Computed values

At the r2SCAN level, TiTaGe (#189) shows a volume of 16 Å³/atom.
According to PET-OMAD-S (machine-learned potential), TaTi₆Nb₅Al₁₂ (#107) has a volume of 16 Å³/atom.
According to PBEsol, W2Pt2AgAu (Imma) has a volume of 16 Å³/atom.
According to MS2, ordered In₀.₂₅Ga₀.₇₅P₀.₇₅As₀.₂₅ (#6) has a volume of 22 Å³/atom.
According to PBEsol, PbBiAsO₅ (#2) has a volume of 16 Å³/atom.
According to PBEsol, Fe₅Co₃Pd₂ (#12) has a volume of 12 Å³/atom.
According to EAM (force field), L12 Pd₃Fe (#221) has a volume of 14 Å³/atom.
According to PET-MAD-S 1.6 (machine-learned potential), Y₂AuCuSi₂ (#187) has a volume of 20 Å³/atom.